DFT results

Q: What does DFT (r2SCAN) give for hexagonal GaZnCu₆ [P6̄m2]?
A: The shear modulus of elasticity is 51.0 GPa, the elastic modulus is 137 GPa, the negative ratio of transverse to axial strain is 0.35, the crystallographic density Dx is 8.93 g cm⁻³, the bulk modulus B is 150 GPa and the universal anisotropy index (5G_V/GR + KV/KR − 6) is 0.39.

Task: estimate the DFT (r2SCAN) result for cubic Rh₂PdS₄ [Fd3̄m].
Answer: shear modulus of elasticity 17.0 GPa, elastic modulus 48.9 GPa, negative ratio of transverse to axial strain 0.44, crystallographic density Dx 6.02 g cm⁻³, bulk modulus B 127 GPa and universal anisotropy index (5G_V/GR + KV/KR − 6) 3.3

Task: estimate the DFT (r2SCAN) result for cubic TaRhSr₂O₆ [Fm3̄m].
Answer: shear modulus of elasticity 97.8 GPa, elastic modulus 250 GPa, negative ratio of transverse to axial strain 0.28, crystallographic density Dx 7.33 g cm⁻³, bulk modulus B 189 GPa and universal anisotropy index (5G_V/GR + KV/KR − 6) 0.62

Q: What does DFT (r2SCAN) give for KEuCr2O8 [C2/m]?
A: The shear modulus of elasticity is 11.2 GPa, the elastic modulus is 28.4 GPa, the negative ratio of transverse to axial strain is 0.26, the crystallographic density Dx is 3.35 g cm⁻³, the bulk modulus B is 15.3 GPa and the universal anisotropy index (5G_V/GR + KV/KR − 6) is 2.1.

Q: What does r²SCAN+rVV10 give for monoclinic SnHgAg₂TeS₃ [Cm]?
A: The shear modulus of elasticity is 12.7 GPa, the elastic modulus is 34.9 GPa, the negative ratio of transverse to axial strain is 0.37, the crystallographic density Dx is 6.05 g cm⁻³, the bulk modulus B is 45.3 GPa and the universal anisotropy index (5G_V/GR + KV/KR − 6) is 1.2.

Experiment gives Sn (I41/amd) a shear modulus of 18.4 GPa (tetragonal), a Young's modulus of 55 GPa (body-centred tetragonal), a Poisson's ratio of 0.33 (tetragonal, 298 K), a density of 7.3 g/cm³ (white tin (β, body-centred tetragonal)) and a bulk modulus of 58.2 GPa (β, 293 K).
Task: estimate the DFT (r2SCAN) result for beta-elemental tin.
Answer: shear modulus of elasticity 25.4 GPa, elastic modulus 66.0 GPa, negative ratio of transverse to axial strain 0.30, crystallographic density Dx 7.15 g cm⁻³, bulk modulus B 54.1 GPa and universal anisotropy index (5G_V/GR + KV/KR − 6) 0.27

Q: What does DFT (r2SCAN) give for rhombohedral Pd₃Mg₄ [R3̄]?
A: The shear modulus of elasticity is 32.7 GPa, the elastic modulus is 87.4 GPa, the negative ratio of transverse to axial strain is 0.34, the crystallographic density Dx is 6.04 g cm⁻³, the bulk modulus B is 90.4 GPa and the universal anisotropy index (5G_V/GR + KV/KR − 6) is 2.9.

Q: What does DFT (r2SCAN) give for orthorhombic Zr₆CoN₄ [Cmcm]?
A: The shear modulus of elasticity is 125 GPa, the elastic modulus is 311 GPa, the negative ratio of transverse to axial strain is 0.24, the crystallographic density Dx is 7.19 g cm⁻³, the bulk modulus B is 200 GPa and the universal anisotropy index (5G_V/GR + KV/KR − 6) is 0.06.

Q: What does DFT (r2SCAN) give for hexagonal Sn₂Al₃CoY₃ [P6̄2m]?
A: The shear modulus of elasticity is 59.9 GPa, the elastic modulus is 144 GPa, the negative ratio of transverse to axial strain is 0.20, the crystallographic density Dx is 5.55 g cm⁻³, the bulk modulus B is 78.6 GPa and the universal anisotropy index (5G_V/GR + KV/KR − 6) is 0.43.

Q: What does DFT (r2SCAN) give for cubic GaSi₂₃ [Pm3̄n]?
A: The shear modulus of elasticity is 50.4 GPa, the elastic modulus is 126 GPa, the negative ratio of transverse to axial strain is 0.25, the crystallographic density Dx is 2.25 g cm⁻³, the bulk modulus B is 82.9 GPa and the universal anisotropy index (5G_V/GR + KV/KR − 6) is 0.03.

Task: estimate the r²SCAN+U result for triclinic CrP₄O₁₂ [P1̄].
Answer: shear modulus of elasticity 31.8 GPa, elastic modulus 71.8 GPa, negative ratio of transverse to axial strain 0.13, crystallographic density Dx 2.69 g cm⁻³, bulk modulus B 28.1 GPa and universal anisotropy index (5G_V/GR + KV/KR − 6) 1.3

Task: estimate the DFT (r2SCAN) result for hexagonal Al₆ScY [P6̄m2].
Answer: shear modulus of elasticity 48.0 GPa, elastic modulus 120 GPa, negative ratio of transverse to axial strain 0.25, crystallographic density Dx 3.33 g cm⁻³, bulk modulus B 78.1 GPa and universal anisotropy index (5G_V/GR + KV/KR − 6) 1.2

Q: What does DFT (r2SCAN) give for tetragonal Cu₂NbTiGe₄ [P4mm]?
A: The shear modulus of elasticity is 88.6 GPa, the elastic modulus is 220 GPa, the negative ratio of transverse to axial strain is 0.24, the crystallographic density Dx is 7.73 g cm⁻³, the bulk modulus B is 140 GPa and the universal anisotropy index (5G_V/GR + KV/KR − 6) is 0.25.

Task: estimate the r²SCAN+U result for monoclinic FeNaP₂O₆F₂ [P2₁/c].
Answer: shear modulus of elasticity 28.7 GPa, elastic modulus 73.6 GPa, negative ratio of transverse to axial strain 0.28, crystallographic density Dx 3.08 g cm⁻³, bulk modulus B 48.9 GPa and universal anisotropy index (5G_V/GR + KV/KR − 6) 1.8

Task: estimate the DFT (r2SCAN) result for orthorhombic Ni₄Zr₃Si₄ [Immm].
Answer: shear modulus of elasticity 117 GPa, elastic modulus 289 GPa, negative ratio of transverse to axial strain 0.23, crystallographic density Dx 6.62 g cm⁻³, bulk modulus B 181 GPa and universal anisotropy index (5G_V/GR + KV/KR − 6) 0.07

Q: What does DFT (r2SCAN) give for monoclinic Au₂CuPd₂ [C2/m]?
A: The shear modulus of elasticity is 37.0 GPa, the elastic modulus is 103 GPa, the negative ratio of transverse to axial strain is 0.40, the crystallographic density Dx is 14.5 g cm⁻³, the bulk modulus B is 167 GPa and the universal anisotropy index (5G_V/GR + KV/KR − 6) is 3.4.